[PET-MAD-S 1.6 (machine-learned potential)] GaRbFr2F6 (Fm-3m), neutral Rb_Fr, 30-atom simulation cell, with respect to the elemental phases: ΔE_f = -0.05 eV
[HSE06] Al3In3As4Sb2 (Cm), neutral Sb_In (next to 3 As and 1 Sb), 36-atom simulation cell, with respect to the elemental phases (remark: doubtful: it includes the strain energy of another functional's geometry): ΔE_f = 1.98 eV
[PBEsol] Al2CuIr (Cmme), neutral Va_Ir, 32-atom simulation cell, with respect to the elemental phases: ΔE_f = 3.41 eV
[HSE06] GeSi2 (Pmna), neutral Va_Si (next to 1 Ge and 3 Si), 24-atom supercell, Si-rich conditions (remark: doubtful: it includes the strain energy of another functional's geometry): ΔE_f = 3.16 eV
[r²SCAN] HgIn2Te2 (P-1), neutral Te_i, 30-atom simulation cell, with respect to the elemental phases (remark: doubtful: a label or description may not fit the structure that was computed): ΔE_f = -0.03 eV
[LDA] SrBaSi (F-43m), neutral Va_Ba, 24-atom simulation cell, with respect to the elemental phases: ΔE_f = 2.23 eV
[HSE06] MgAu6Ag (P-6m2), neutral Au vacancy (site 1 of 2), 24-atom cell, from the pure elements (remark: doubtful: it includes the strain energy of another functional's geometry): ΔE_f = 0.67 eV
[HSE06] In4SnO8 (C2/m), neutral In vacancy (4-fold site), 26-atom cell, from the pure elements (remark: doubtful: it includes the strain energy of another functional's geometry): ΔE_f = 8.75 eV
[optB88-vdW] Pd3Sr2Ge (R-3m), neutral Ge_Pd, 24-atom simulation cell, with respect to the elemental phases (remark: doubtful: it includes the strain energy of another functional's geometry): ΔE_f = 0.70 eV
[PBEsol] Ni8Sb (I4/mmm), neutral Va_Ni (next to 11 Ni and 1 Sb), 27-atom supercell, Ni-rich conditions: ΔE_f = 1.55 eV
[LDA] CuSc4C2Sb (P-6m2), neutral Sb_Cu, 32-atom simulation cell, with respect to the elemental phases (remark: doubtful: it includes the strain energy of another functional's geometry): ΔE_f = -2.58 eV
[r²SCAN] ScAg2GaS4 (I-4), neutral Sc vacancy, 32-atom cell, from the pure elements (remark: doubtful: it includes the strain energy of another functional's geometry): ΔE_f = 7.37 eV